{"compound": "the gas-phase dissociation Mg(NH2)(NHtBu)⁻ → Mg(NHtBu)⁻ + NH2", "method": "ωB97M-V//ωB97X-D3(BJ)", "remark": "not checked against measurements", "0 K dissociation energy [eV]": 2.68}
{"compound": "gas-phase dissociation Co(NH2)(cod)⁺ → Co(cod) + NH2⁺", "system": "cod: 1,5-cyclooctadiene", "method": "ωB97M-V//ωB97X-D3(BJ)", "remark": "not checked against measurements; spin-contaminated", "0 K dissociation energy [eV]": 8.53}
{"compound": "the gas-phase dissociation TeMe(OtBu)⁺ → Te(OtBu) + CH3⁺", "method": "ωB97M-V//ωB97X-D3(BJ)", "remark": "not checked against measurements", "0 K dissociation energy [eV]": 4.49}
{"compound": "gas-phase dissociation Ti(CH2Ph)Cl3⁻ → Ti(CH2Ph)Cl2 + Cl⁻", "method": "ωB97M-V//ωB97X-D3(BJ)", "remark": "not checked against measurements", "0 K dissociation energy [eV]": 2.73}
{"compound": "loss of NiPr₂ from gas-phase BCl₂(NiPr₂)⁺ to form BCl₂⁺", "method": "ωB97M-V//ωB97X-D3(BJ)", "remark": "not checked against measurements", "0 K dissociation energy [eV]": 3.95}
{"compound": "gas-phase dissociation ScEt3⁺ → ScEt2⁺ (rearranged) + C2H5", "method": "ωB97M-V//ωB97X-D3(BJ)", "remark": "not checked against measurements", "0 K dissociation energy [eV]": 1.01}
{"compound": "gas-phase dissociation WCl5(NEt2)⁺ → WCl5 + NEt2⁺ (rearranged)", "method": "ωB97M-V//ωB97X-D3(BJ)", "remark": "not checked against measurements; the ion is at best metastable", "0 K dissociation energy [eV]": -1.60}
{"compound": "the gas-phase dissociation Co(CF3)(CO)3⁺ → Co(CO)3⁺ + CF3", "method": "ωB97M-V//ωB97X-D3(BJ)", "remark": "not checked against measurements", "0 K dissociation energy [eV]": 1.31}
{"compound": "the gas-phase dissociation V(OH)(OEt)3⁻ → V(OEt)3 + OH⁻", "method": "ωB97M-V//ωB97X-D3(BJ)", "remark": "not checked against measurements", "0 K dissociation energy [eV]": 3.66}
{"compound": "breakup of the free Fe(NO)₂⁻ ion into separated Fe(NO) and NO⁻ fragments", "method": "ωB97M-V//ωB97X-D3(BJ)", "remark": "not checked against measurements; spin-contaminated; a ground state's spin is unsure", "0 K dissociation energy [eV]": 4.02}
{"compound": "gas-phase dissociation GaCl2(hfac)⁻ → GaCl2 + hfac⁻", "system": "hfac: hexafluoroacetylacetonato", "method": "ωB97M-V//ωB97X-D3(BJ)", "remark": "not checked against measurements", "0 K dissociation energy [eV]": 3.11}
{"compound": "gas-phase dissociation YCp2H⁺ (rearranged) → YCpH⁺ + Cp", "method": "ωB97M-V//ωB97X-D3(BJ)", "remark": "not checked against measurements", "0 K dissociation energy [eV]": 2.97}
{"compound": "the gas-phase dissociation Ge(hmds)2⁻ → Ge(hmds)⁻ + hmds", "system": "hmds: bis(trimethylsilyl)amido", "method": "ωB97M-V//ωB97X-D3(BJ)", "remark": "not checked against measurements", "0 K dissociation energy [eV]": 3.64}
{"compound": "gas-phase dissociation Ti(SiH3)(NMe2)3⁻ → Ti(SiH3)(NMe2)2⁻ + NMe2", "method": "ωB97M-V//ωB97X-D3(BJ)", "remark": "not checked against measurements", "0 K dissociation energy [eV]": 3.53}
{"compound": "gas-phase dissociation Pt(CO)2(PMe3)⁺ → Pt(CO)2⁺ + PMe3", "method": "ωB97M-V//ωB97X-D3(BJ)", "remark": "not checked against measurements; far from the other functionals", "0 K dissociation energy [eV]": 3.18}
{"compound": "formation of the Mn(NH₂)(CO)₂⁻ product ion from gas-phase Mn(NH₂)(CO)₃⁻ by CO loss", "method": "ωB97M-V//ωB97X-D3(BJ)", "remark": "not checked against measurements; unsure, as CCSD(T) disagrees; the double hybrid and the other functionals disagree; a ground state's spin is unsure; spin-contaminated", "0 K dissociation energy [eV]": 1.13}
{"compound": "gas-phase dissociation BPhCl2⁺ → BCl2 + Ph⁺", "method": "ωB97M-V//ωB97X-D3(BJ)", "remark": "not checked against measurements", "0 K dissociation energy [eV]": 4.04}
{"compound": "the gas-phase dissociation Y(NH2)(NMe2)2⁺ → Y(NMe2)2⁺ + NH2", "method": "ωB97M-V//ωB97X-D3(BJ)", "remark": "not checked against measurements", "0 K dissociation energy [eV]": 2.36}
{"compound": "the gas-phase dissociation SbMe2(NEtMe)⁺ → SbMe(NEtMe)⁺ + CH3", "method": "ωB97M-V//ωB97X-D3(BJ)", "remark": "not checked against measurements", "0 K dissociation energy [eV]": 1.63}
{"compound": "the gas-phase dissociation SiCl3(hmds)⁻ → SiCl3 + hmds⁻", "system": "hmds: bis(trimethylsilyl)amido", "method": "ωB97M-V//ωB97X-D3(BJ)", "remark": "not checked against measurements", "0 K dissociation energy [eV]": 2.68}
{"compound": "gas-phase dissociation SeH(hmds)⁻ → Se(hmds) + H⁻", "system": "hmds: bis(trimethylsilyl)amido", "method": "ωB97M-V//ωB97X-D3(BJ)", "remark": "not checked against measurements", "0 K dissociation energy [eV]": 2.84}
{"compound": "gas-phase dissociation Hf(OMe)4(thf)⁺ → Hf(OMe)4⁺ + THF", "system": "thf: tetrahydrofuran", "method": "ωB97M-V//ωB97X-D3(BJ)", "remark": "not checked against measurements", "0 K dissociation energy [eV]": 1.71}
{"compound": "the gas-phase dissociation BCl2(hmds)⁻ → BCl2 + hmds⁻", "system": "hmds: bis(trimethylsilyl)amido", "method": "ωB97M-V//ωB97X-D3(BJ)", "remark": "not checked against measurements; the ion is at best metastable; a dipole-bound anion wouldn't show in this basis", "0 K dissociation energy [eV]": 3.06}
{"compound": "the gas-phase dissociation Mg(EtCp)(NH2)⁺ → Mg(NH2)⁺ + EtCp", "method": "ωB97M-V//ωB97X-D3(BJ)", "remark": "not checked against measurements", "0 K dissociation energy [eV]": 2.52}
{"compound": "gas-phase dissociation As(SMe)3⁺ → As(SMe)2 + SMe⁺ (rearranged)", "method": "ωB97M-V//ωB97X-D3(BJ)", "remark": "not checked against measurements", "0 K dissociation energy [eV]": 2.19}
{"compound": "the gas-phase dissociation CuCl(NMe3)⁻ (in loosely held pieces) → Cu(NMe3)⁻ (as loosely held pieces) + Cl", "method": "ωB97M-V//ωB97X-D3(BJ)", "remark": "not checked against measurements; the ion is at best metastable; a dipole-bound anion wouldn't show in this basis", "0 K dissociation energy [eV]": 4.03}
{"compound": "gas-phase dissociation Nb(tBu)F4⁻ → Nb(tBu)F3⁻ + F", "method": "ωB97M-V//ωB97X-D3(BJ)", "remark": "not checked against measurements; a ground state's spin is unsure", "0 K dissociation energy [eV]": 6.03}